Sc5CoAg4 (space group P4/mmm), (110) surface, 4.6 Å film | r2SCAN meta-GGA (remark: doubtful) | net magnetic moment 0.05 μB per atom
PtSn2V2Se10 (space group Cm), 2D form, thickness 1 layer | HSE06 hybrid DFT (remark: not the ground state) | net magnetic moment 0.20 μB per atom
K2AuCoO4 (space group Amm2), (010) surface, 8.8 Å film | GGA-PBEsol | net magnetic moment 0.25 μB per atom
Fe2IrRh6 (space group C2/m), (100) surface plane, thickness t = 12.4 Å | BEEF-vdW | net magnetic moment 0.68 μB per atom
CoPtAl2 (space group P2_1) | LDA (VWN) | net magnetic moment 0.00 μB per atom
Ta2VO6 (space group P-31m), (11-20) surface plane, thickness t = 10.3 Å | r2SCAN meta-GGA | net magnetic moment 0.33 μB per atom
Zr4Nb2Fe3Zn3 (space group C2/m) | r2SCAN meta-GGA | net magnetic moment 0.20 μB per atom
PuTa2Rh9 (space group P-3m1) | MS-PBEl | net magnetic moment 0.27 μB per atom